DFT results

Formula	Space group	System	Method	Remark	Result
yttrium zirconium nitride Y₂ZrN₃	P3̄m1, No. 164	-	DFT (PBEsol)	-	elastic modulus C33 391.6 GPa; elastic modulus C44 156.6 GPa; polycrystalline Poisson's ratio ν (Hill average) 0.208; longitudinal sound velocity vl (polycrystalline) 7.857 km/s; shear sound speed (polycrystalline) 4.771 km/s; elastic Debye temperature θD 662.6 K
gallium vanadium oxide Ga₂V₂O₇	C2/m, No. 12	(0 1 0) surface, 4.3 Å thick film	PET-OMat-S (machine-learned potential)	-	surface formation energy 0.94 J/m^2
Ag₉Cu intermetallic	P4/mmm, No. 123	-	hybrid DFT (HSE06)	doubtful: it includes the strain energy of another functional's geometry	formation enthalpy 0.02 eV atom⁻¹
SSb₂Sc₃	P3̄m1, No. 164	neutral S monovacancy, 24 atoms/cell	DFT (r2SCAN)	-	average outward displacement of the defect's nearest neighbors 0.066 Å; largest host-atom relaxation distance 0.071 Å
AsGe₂Hg₂P₃	C2, No. 5	-	DFT (r2SCAN)	-	cell volume per atom 23.2 Å³ per atom
AsSc₄Te₃	I4/mmm, No. 139	(1 0 0) surface, 5.7 Å thick film	PET-MAD-S 1.6 (machine-learned potential)	-	surface formation energy 0.33 J/m^2
Y₅Sc₄In₄ intermetallic	I4/m, No. 87	-	DFT (r2SCAN)	-	density of states within about 0.4 eV of the Fermi energy 0.982 states/eV per atom
strontium nickel tin nitride Sr₂Ni₂Sn₂N	C2/m, No. 12	-	DFT (r2SCAN)	-	formation enthalpy -0.57 eV atom⁻¹
Pd4In3Al	P4/mmm	(110) surface, 8.9 Å film	hybrid DFT (HSE06)	-	workfunction 4.54 eV
molybdenum cobalt nickel silicide MoCoNi₂Si₅	I4̄m2, No. 119	Re dopant on a Mo site, 1 out of 5	DFT (r2SCAN)	-	substitution energy 0.62 eV
InAsF6	R-3	(11-20) surface, 3.8 Å film	hybrid DFT (HSE06)	-	calculated minimum vertical band gap 5.702 eV
ZnAlNO	Pca21	(100) surface, 8.2 Å film	DFT (r2SCAN)	-	surface formation energy 1.71 J/m^2
Ta3Mo4	R-3m	(0001) surface, 13.0 Å film	PET-OMat-S (machine-learned potential)	-	surface formation energy 3.21 J/m^2
manganese aluminum oxide Mn₂AlO₆	P3̄1m, No. 162	(101̄0) surface, 8.1 Å thick film	hybrid DFT (HSE06)	doubtful	calculated band gap Eg 0.81 eV
LaY5Al4	P4/mmm	neutral Y vacancy (site 3 of 3), 40-atom cell, from the pure elements	DFT (r2SCAN)	doubtful	formation energy E_f 1.69 eV
CrN (chromium nitride)	P6₃/mmc, No. 194	(112̄0) surface, 6.6 Å thick film	DFT-LDA	-	magnetic moment per atom 0.11 μ_B/atom